First-principles data

HSE06 with spin–orbit coupling run on GaAs/ZnSe heterojunction grown on GaAs(110) finished: band offset VBM(GaAs) − VBM(ZnSe) = 0.945 eV, calculated energy gap of GaAs = 1.30 eV, calculated energy gap of ZnSe = 2.32 eV [observed: the interface of GaAs with ZnSe: valence band offset = 1.05 eV (in size, (110) face, non-polar interface, XPS core levels)]
r2SCAN+rVV10 run on Im-3m Nb(100) on I-42d CuGaS2(103), fit 3 finished: minimum distance across the interface d_min = 2.43 Å, interface dipole potential step ΔV = -2.04 eV
r2SCAN+rVV10 run on P2/c GdTaO₄(111̄)/P2₁/c TaON(111) interface finished: work of separation = 2.26 J m⁻², minimum distance across the interface d_min = 1.99 Å, interface dipole potential step ΔV = -0.620 eV
r2SCAN with HSE06 band edges run on amorphous ZrO₂ with a Nb₃Cu overlayer (remark: a learned potential made the glass; doubtful) finished: hole barrier height = 3.96 eV